According to DFT-PBEsol, ZrTiGe [I4/mmm] has a phonon-limited resistivity at 300 K of 35.8 μΩ cm.
At the MACE-MPA-0 (machine-learned potential) level, intermetallic Ta3In [Pm-3n] (remark: without LO-TO splitting) shows a highest zone-center phonon of 68 cm⁻¹.